Simulation summary

CdIn2PbAs4 (211) surface [I-42m] | r²SCAN+rVV10 | surface energy: 0.73 J/m2
RbRa4B3N6 (100) surface [Im-3m] | r2SCAN (remark: may be polar) | surface energy: 1.16 J/m2
LiMgCo2Mn4S8 (001) surface [P-42m] | r2SCAN | surface energy: 0.87 J/m2
Nb3Te4 (10-10) surface [P63/m] | r²SCAN+rVV10 | surface energy: 0.66 J/m2
Mn3Fe (0001) surface [R-3m] | r2SCAN | surface energy: 2.06 J/m2
Ba2Ge (011) surface [Pnma] | r2SCAN | surface energy: 0.49 J/m2
Sc3CoC4 (110) surface [Immm] | r2SCAN | surface energy: 1.88 J/m2
Ge4Se3S (1-12) surface [P-1] | r²SCAN+rVV10 | surface energy: 0.33 J/m2
MoFe3Al6Si2 (001) surface [P4/nmm] | PBEsol | surface energy: 1.68 J/m2
Mg2NbN3 [C2/m], (10-1) surface | r2SCAN | surface energy: 1.16 J/m2
NaInS2 (21-34) surface [R-3m] | r2SCAN | surface energy: 0.49 J/m2
AgMn2AlTe4 (112) surface [I-42m] | r²SCAN+rVV10 (remark: may be polar) | surface energy: 0.57 J/m2
MgMn2Ga (110) surface [I4/mmm] | r2SCAN | surface energy: 1.30 J/m2
CuNOF4 (110) surface [Cc] | r²SCAN+U (remark: may be polar) | surface energy: 0.62 J/m2
Li2Ca2NdYF12 (101) surface [P1] | r2SCAN | surface energy: 0.76 J/m2
Ca3Zn2S5 (10-12) surface [P3m1] | r2SCAN (remark: may be polar) | surface energy: 0.42 J/m2
Co2ZnGe (10-12) surface [P-6m2] | r2SCAN | surface energy: 1.26 J/m2
NaBaAlWO6 (211) surface [P42/mmc] | r2SCAN | surface energy: 1.10 J/m2
BaSr3Ag4Bi4 [P2/m], (001) surface | r²SCAN+rVV10 | surface energy: 0.82 J/m2
CuV8O20 (001) surface [P-1] | r2SCAN | surface energy: 0.20 J/m2
Cd4TeSeS2 (102) surface [I-42m] | r²SCAN+rVV10 | surface energy: 0.46 J/m2
BaMgO2 [P3121], (11-22) surface | r2SCAN | surface energy: 1.07 J/m2
MgFe2Ir4Al (113) surface [P4/mmm] | r2SCAN | surface energy: 2.59 J/m2
Y2Rh3AuHg2 (001) surface [Pmmm] | r²SCAN+rVV10 | surface energy: 1.65 J/m2